{"compound": "Hf₂Ti₃Mo₃N₈", "space_group": "Pm, #6", "system": "ε_[001] = +1.5%, uniaxial", "method": "PBE", "density of states within about 0.4 eV of the Fermi energy [states/eV per atom]": 0.363, "E_strained − E_unstrained [meV atom⁻¹]": 2.042, "uniaxial stress (tension positive) [GPa]": 4.068}
{"compound": "Ti2Fe3Ga", "space_group": "P63/mmc", "method": "PW91", "remark": "doubtful", "density of states within about 0.4 eV of the Fermi energy [states/eV per atom]": 0.692, "spin polarisation in the vicinity of the Fermi level [%]": 5.13, "maximum local spin moment [μB]": 1.650}